[PBEsol+DMFT] Mn6SiGeC2 [I-42m, #121]: largest lasting moment of a d shell in the paramagnet = 1.999 μB, largest instantaneous moment of a d shell = 2.687 μB, mass enhancement of the quasiparticles = 3.856
[OFR2] IrRh2Pt12 [I4/m]: volume = 14.8 Å³/atom
[PET-MAD-S 1.6 (machine-learned potential)] rock-salt SnTe [Fm-3m]: formation energy = -0.28 eV/atom [expt.: formation enthalpy -61.2 kJ/mol, or -0.317 eV/atom (NaCl structure (B1), 298 K)]
[DFT (PBEsol)] MgBaS2 [Pmmn, #59]: formation energy = -1.80 eV/atom
[r2SCAN meta-GGA] AlRh3La2 [R-3m, #166]: formation energy = -0.89 eV/atom
[MACE-MPA-0 (machine-learned potential)] Bi4Pt4Zr2Hf [I-42m, #121], under +3.38% shear between [100] and [001]: energy relative to the unstrained cell = 3.254 meV/atom, shear stress = 1.210 GPa
[r2SCAN meta-GGA] IrNi2Si6 [I4/mmm]: formation energy = -0.43 eV/atom
[r²SCAN+rVV10] Ir2GaHf [Fm-3m, #225], at the lattice parameters of HfMnIr2: calculated band gap = 0.00 eV